Simulation summary

Within r2SCAN + spin-orbit coupling, conduction electrons in Hf(AsO4)F (C2/m) is found to have a Seebeck coefficient at 600 K (doping 1e+18 per cm³) of -693 μV/K, a Seebeck coefficient at 600 K (doping 1e+19 per cm³) of -495 μV/K, a Seebeck coefficient at 600 K (doping 1e+20 per cm³) of -301 μV/K and a Seebeck coefficient at 600 K (doping 1e+21 per cm³) of -126 μV/K.
Within HSE06 + spin-orbit coupling, p-type carriers in Sr6Te3SeS2 (C2/m) is found to have a Seebeck coefficient at 600 K (doping 1e+18 per cm³) of 509 μV/K, a Seebeck coefficient at 600 K (doping 1e+19 per cm³) of 315 μV/K, a Seebeck coefficient at 600 K (doping 1e+20 per cm³) of 148 μV/K and a Seebeck coefficient at 600 K (doping 1e+21 per cm³) of 63 μV/K.
Holes in wurtzite CdO (P63mc) was studied in HSE06 + spin-orbit coupling, where its Seebeck coefficient at 600 K (doping 1e+18 per cm³) equals 710 μV/K, its Seebeck coefficient at 600 K (doping 1e+19 per cm³) equals 512 μV/K, its Seebeck coefficient at 600 K (doping 1e+20 per cm³) equals 317 μV/K and its Seebeck coefficient at 600 K (doping 1e+21 per cm³) equals 144 μV/K.
Within HSE06 + spin-orbit coupling, holes in scheelite-type ScVO4 (I41/a) is found to have a Seebeck coefficient at 600 K (doping 1e+18 per cm³) of 816 μV/K, a Seebeck coefficient at 600 K (doping 1e+19 per cm³) of 617 μV/K, a Seebeck coefficient at 600 K (doping 1e+20 per cm³) of 419 μV/K and a Seebeck coefficient at 600 K (doping 1e+21 per cm³) of 224 μV/K.